First-principles data

HSE06-D3(BJ)//r2SCAN+rVV10 run on hydroxylated α-cristobalite SiO2(101) (single silanols, 4.9 OH/nm²), reaction O-H* + Pd(acac)2 → O-Pd(acac)* + Hacac (first ligand exchange), periodic cell with a 1.63 nm² cross section (remark: not checked against measurements) finished: E(pre-reaction complex) − E(surface) − E(gas-phase reactant) = -1.65 eV, overall reaction energy ΔE (isolated reactants → isolated products) = 0.94 eV, reaction energy ΔE at the best site sampled, with reactants and products at infinite separation = 0.15 eV, relative energy of the adsorbed product state before desorption (separated reactants = 0) = -0.90 eV, energy cost of releasing the product molecule from the surface into the gas phase = 1.84 eV
HSE06-D3(BJ)//r2SCAN+rVV10 run on hydrogen-passivated Ge(100)-2×1 surface with one hydrogen atom on each dimer atom, etch step (*Ge)2(*GeH)Ge(CH3) + H2O(g) → (*Ge)2Ge(CH3)(OH) + *GeH2 (H2O breaking the Ge-Ge dimer bond), periodic slab with a lateral area of 1.28 nm² (remark: not checked against measurements) finished: E_ads = E(surface + reactant) − E(surface) − E(reactant) = -0.19 eV, product energy relative to the separated reactants = 0.17 eV